First-principles data

| compound | system | theory | remark | sole stable charge state within the Si0.75Ge0.25 band gap [e] |
|---|---|---|---|---|
| SiO2 on Si0.75Ge0.25(001) strained to Si | Si dangling bond (backed by two Si and one Ge, a model of the Pb1 centre) with B in place of the Si near the interface, 1.0 Å into the Si0.75Ge0.25 from interface 1 | DFT-HSE06 | one site in one model; shallow levels aren't counted | 0.00 |
| Si vacancy with added 4 H near the interface of pseudomorphic Si0.75Ge0.25 on Si(001) | 3.4 Å deep in Si, measured from interface 1 | DFT-HSE06 | one site in one model; shallow levels aren't counted | 0.00 |